Computed values

At the GGA-PBEsol level, the band of the twist of BH2 bonded to two Ge (mixed with the wag of H bonded to B and Ge; one mode per cell) at the reacting site after the step B2H6(g) → BH3* + BH3(g) (at the two atoms of one dimer (bare Ge and bare Ge)) on otherwise H-covered Si(001)-2×1, with its top layer of Ge (supercell cross-section 2.4 nm²) (remark: not checked against measurements; the product may have lower forms; rough, from few k-points) shows a per-cell infrared absorption intensity summed over x and y in the surface plane of 1.2 km/mol.

At the r2SCAN+rVV10 level, the band of the antisymmetric C-H stretch of CH3 bonded to Ga (4 modes per cell) at the reacting site after the step O-H* + GaMe3 → O-GaMe2* + CH4 on α-cristobalite SiO2(101) with 4.9 single silanols per nm² (1.6 nm² cell) (remark: not checked against measurements; the product may have lower forms) shows an IR band intensity per simulation cell (electric field along the surface normal) of 12 km/mol.

At the r2SCAN+rVV10 level, the band of the symmetric N-H stretch of NH2 bonded to Si (2 modes per cell) at the reacting site after the step N-MoF5* + NH3 → N-MoF4(NH2)* + HF (earlier: MoF6 binds at N-H and loses F as HF; one surface proton had also moved) on β-Si₃N₄(0001) with surface densities of 6.0 nm⁻² for NH₂ and 6.0 nm⁻² for NH (supercell cross-section 1.5 nm²) (remark: not checked against measurements; the product may have lower forms) shows an IR band intensity per simulation cell (electric field along the surface normal) of 7.7 km/mol.

According to rev-vdW-DF2, the band of the antisymmetric Hf-O stretch of O bonded to three Hf (mixed with the skeletal bend at Hf bonded to seven O; one mode per cell) at the reacting site after the step HfCl4 → HfCl3* + Cl* on pristine m-HfO₂(1̄11) surface (supercell cross-section 1.3 nm²) (remark: not checked against measurements; the product may have lower forms) has an IR band intensity per simulation cell (electric field along the surface normal) of 76 km/mol.

According to r2SCAN+rVV10, the band of the scissor of AsH2 bonded to Ge (one mode per cell) at the reacting site after the step AsH3(g) + H* → AsH2* + H2(g) (at a surface Ge atom) on Ge(111):H (supercell cross-section 1.2 nm²) (remark: not checked against measurements; this method's intensities are noisy on Si and Ge, and weak ones by twofold or more; the product may have lower forms) has an IR band intensity per simulation cell (electric field along the surface normal) of 1.9 km/mol.